Simulation summary

rhombohedral Sr₃BaN₂Br₂ (R3̄m, no. 166) was studied in DFT-r2SCAN, where its bulk modulus equals 47 GPa. tetragonal Ti₂KAs₂O (I4/mcm, no. 140) was studied in DFT-r2SCAN, where its bulk modulus equals 53 GPa. Within r2SCAN+rVV10, orthorhombic BiLa₃N (Cmcm, no. 63) is found to have a bulk modulus of 57 GPa. Within DFT-r2SCAN, U2V2O11 (P21/c) is found to have a bulk modulus of 41 GPa. Within DFT-r2SCAN, CuVMo3S8 (Pnma) is found to have a bulk modulus of 69 GPa. Within DFT (LDA), rhombohedral Hf₇CaC₄N₄ (R3m, no. 160) is found to have a bulk modulus of 254 GPa. W35C37 (Amm2) was studied in DFT-r2SCAN, where its bulk modulus equals 384 GPa. Cd2SnGeP4 (I-4) was studied in DFT-r2SCAN, where its bulk modulus equals 69 GPa.